DFT results

HSE06 gives the (110) surface of LaYRuCu (F-43m) (9.8 Å film) (remark: doubtful: it includes the strain energy of another functional's geometry) a surface energy of 0.96 J m⁻².

r2SCAN gives the (110) face of RbSb2 (C2/m) (film thickness 8.0 Å) a surface energy of 0.33 J m⁻².

WC predicts that the (110) face of BaCa2Mg (P4/mmm) (film thickness 8.3 Å) (remark: doubtful: it includes the strain energy of another functional's geometry) has a surface energy of 0.45 J m⁻².

LDA gives the (11-20) face of AsGa2P (R-3m) (film thickness 9.8 Å) a surface energy of 0.92 J m⁻².

MACE-MPA-0 (machine-learned potential) predicts that the (010) face of CGe2Si2 (Cm) (film thickness 5.4 Å) has a surface energy of 1.00 J m⁻².

r2SCAN gives the (100) face of GaHf2Ni2 (P4/mbm) (film thickness 10.3 Å) a surface energy of 2.29 J m⁻².

HSE06 predicts that the (11-20) face of Ag2NaSe2Tl (P-3m1) (film thickness 8.9 Å) has a surface energy of 0.28 J m⁻².

PBEsol predicts that the (010) surface of Ca2Pt2Cd (Immm) (8.7 Å film) has a surface energy of 1.17 J m⁻².

LDA predicts that the (110) surface of CdS (P42/mnm) (7.5 Å film) (remark: doubtful: it includes the strain energy of another functional's geometry) has a surface energy of 1.23 J m⁻².

LDA predicts that the (10-11) face of CaO3Ti (R-3) (film thickness 4.4 Å) (remark: doubtful: it includes the strain energy of another functional's geometry) has a surface energy of 1.18 J m⁻².

PBEsol gives the (110) face of Cu5ScY4 (P4/mmm) (film thickness 7.2 Å) a surface energy of 1.27 J m⁻².

BEEF-vdW predicts that the (11-20) face of Cd3S4Zn (R3m) (film thickness 6.0 Å) (remark: doubtful: it includes the strain energy of another functional's geometry) has a surface energy of 0.42 J m⁻².

PBEsol gives the (001) face of BaIrO5 (P-1) (film thickness 13.2 Å) a surface energy of 0.40 J m⁻².

r2SCAN gives the (110) surface of Ti3Ni5 (P4/mmm) (4.3 Å film) a surface energy of 1.95 J m⁻².

AM05 predicts that the (110) face of CaS4Sr3 (P4/mmm) (film thickness 14.7 Å) (remark: doubtful: it includes the strain energy of another functional's geometry) has a surface energy of 0.44 J m⁻².

PBEsol predicts that the (001) face of Ge2YZn2 (Cmcm) (film thickness 4.0 Å) has a surface energy of 1.00 J m⁻².

r2SCAN gives the (10-10) face of S2SeZn3 (P31m) (film thickness 5.8 Å) a surface energy of 0.47 J m⁻².

MACE-MPA-0 (machine-learned potential) gives the (10-10) surface of Cu3Sn2Bi (P63/mmc) (7.3 Å film) a surface energy of 0.54 J m⁻².

PBEsol predicts that the (101) surface of BaTb2PdO5 (P4/mbm) (4.3 Å film) has a surface energy of 1.05 J m⁻².

r2SCAN gives the (110) face of Cu2Pt3W (P4/mmm) (film thickness 3.9 Å) a surface energy of 2.25 J m⁻².

HSE06 gives the (110) surface of Fe4Pt5Ni (P4/mmm) (7.6 Å film) (remark: doubtful: it includes the strain energy of another functional's geometry) a surface energy of 2.00 J m⁻².

r2SCAN predicts that the (001) face of kullerudite (NiSe2) (film thickness 9.1 Å) has a surface energy of 0.52 J m⁻².

r2SCAN predicts that the (001) face of Cu2In (Cmcm) (film thickness 4.3 Å) has a surface energy of 0.99 J m⁻².

PBEsol gives the (001) surface of TiPd8 (I4/mmm) (3.9 Å film) a surface energy of 1.96 J m⁻².